Computed values

Task: estimate the HSE06 ΔSCF on r2SCAN+rVV10 geometries result for an N atom (in C4H12NSi; bonded to 2 C and Si, and to Zn of the surface) of the adsorbed product of the step SiH2(NEt2)2 → SiH2(NEt2)* + NEt2* on bare wurtzite ZnO(10-10) (coverage 0.75 per nm²) (remark: its lab check passed, but had no case like this; the product may have lower forms).
Answer: core-level N 1s binding energy (from the vacuum level of the adsorbate-free surface, calibrated to one measured line) 404.72 eV

Q: What does rev-vdW-DF2 give for an ordered monolayer of the phosphonic acid C10H6F17O3P (R-PO(OH)2 → RPO3H* + ½ H2, R = 1H,1H,2H,2H-perfluorodecyl) on bare NiAl(110) (2.89 molecules per nm², 1 per cell) (remark: this kind of calculation missed its lab check; such tilts were far too large)?
A: The tilt of the tails from the surface normal is 49 degrees.

Q: What does r2SCAN give for a regular Si-O bond near the interface of SiO2 on the polar faces of Al0.25Ga0.75N (1.4 Å into the amorphous SiO2 from interface 2, the N face, (000-1), of Al0.25Ga0.75N against SiO2, total charge 0, reaction: Si-O + H2 → Si-H + H-O) (remark: one path at one site in one model; the bonds that change differ from those named; the products have a lower arrangement; not checked against measurements)?
A: The energy of the final state relative to the neutral site alone and H2 in the gas is 1.81 eV.

Task: estimate the PBEsol on HSE06 geometries result for the (C_{O} + Y_{Hf}) complex in m-hafnium(IV) oxide (charge 0, spin 1/2, on the O site with 3 Hf at a mean 2.08 Å, about C1 symmetry, nucleus: O with 3 Hf at 2.06 to 2.09 Å, 2.76 Å from the atom with the most spin).
Answer: isotropic ¹⁷O hyperfine coupling a -11.1 MHz, axial ¹⁷O hyperfine coupling b (A∥ = a + 2b) -5.05 MHz, quadrupole coupling eQVzz/h of ¹⁷O -0.71 MHz and net spin on the atom (in its Voronoi cell) 0.034 electrons

Q: What does PBEsol on HSE06 geometries give for the (Ga_{As} + Zn_{Ga}) complex in ZB gallium monoarsenide (charge 0, spin 1/2, about Cs symmetry, nucleus: Zn with 3 As at 2.39 to 2.40 Å, part of the defect, 3.13 Å from the atom with the most spin) (remark: probably depends on the cell's size; the isotropic part lacks core polarization)?
A: The isotropic ⁶⁷Zn hyperfine coupling a is -1.83 MHz and the axial ⁶⁷Zn hyperfine coupling b (A∥ = a + 2b) is -0.36 MHz.

Task: estimate the r2SCAN-D4//ωB97X-D3(BJ) result for the gas-phase protolysis Pt(acac)2 + H2O2 → Pt(acac)(OOH) + Hacac (Hacac: acetylacetone (enol), acac: acetylacetonate) (remark: the same calculation in ωB97M-V missed its lab check on activation energies; the saddle lies below the separated products; part of the path wasn't followed, so the barrier may be higher; a far lower saddle may exist).
Answer: activation enthalpy at 298 K (from separated reactants, singlet path) 23.4 kJ/mol

Q: What does LAK on r2SCAN geometries give for an O atom (of a hydroxyl; neighbours In at 2.12 Å (which has 6 O), In at 2.17 Å (6 O), In at 2.34 Å (6 O); H at 0.998 Å; 1.0 Å from the defect) at interstitial H (charge +1; as a hydroxyl; nearest metals In at 2.4 Å, In at 2.4 Å, In at 2.7 Å, Ga at 2.7 Å and Ga at 2.9 Å) in a-InGaO (In:Ga = 2:1) (remark: such values missed their lab check; a learned potential made the glass)?
A: The quadrupole coupling C_Q of ¹⁷O is -4.62 MHz and the field-gradient asymmetry η is 0.40.

Q: What does PBE0-D3(BJ)//ωB97X-D3(BJ) give for the gas-phase formation of Sn(OH)3Cl and HCl from Sn(OH)2Cl2 and H2O by protonolysis?
A: The reaction enthalpy at 298 K is 60.3 kJ/mol.

Q: What does HSE06 on r2SCAN geometries give for an O atom (bonded to 3 Ga; 3.75 Å from the defect) at interstitial H (charge -1; as H on metal; nearest metals Ga at 1.6 Å, Ga at 2.3 Å, Ga at 3.0 Å, Ga at 3.1 Å and Ga at 3.2 Å) in am-Ga2O3 (remark: such values missed their lab check; a learned potential made the glass; usually not the lowest form at this charge)?
A: The quadrupole coupling C_Q of ¹⁷O is 5.33 MHz.

Q: What does CCSD(T)//ωB97X-D3(BJ) give for the gas-phase ion-pair formation e⁻ + InMe(NEt2) → In(NEt2)⁺ + CH3⁻ + e⁻ (remark: not checked against measurements)?
A: The thermochemical threshold energy at 0 K is 7.53 eV.

Task: estimate the HISS result for a substitutional chlorine impurity (Cl_O) in amorphous InGaZnO4 (parent site O, CN = 4: Zn (1.97 Å), In (2.06, 2.20, 2.21 Å)) (remark: a learned potential made the glass; not checked against measurements; one site in one model).
Answer: Fermi level, counted upwards from the conduction band minimum, at which the ion takes two electrons and parts into a neutral O vacancy and a distant ion (charge +1) -0.33 eV

Task: estimate the r2SCAN+rVV10 result for the band of the Si-O stretch of O bonded to Ge and Si (mixed with the bend of OH bonded to Ge; Ge-O stretch of O bonded to Ge and Si; 2 modes per cell) at the reacting site before the step Ge-O-H* + Hf(NMe2)4 → Ge-O-Hf(NMe2)3* + HNMe2 (earlier: GeCl4 binds at O-H and loses Cl as HCl, then H2O replaces the grafted group's Cl with OH, releasing HCl (three times)) on (101)-oriented alpha-cristobalite SiO2 with 4.9 Q3 Si-OH surface sites per nm² (1.6 nm² surface cell).
Answer: mean length of the stretching bonds 1.601 Å, Cartesian force constant between the bond's two atoms (along the bond) 28.4 eV/Å² and share of the named motion in the band 34 %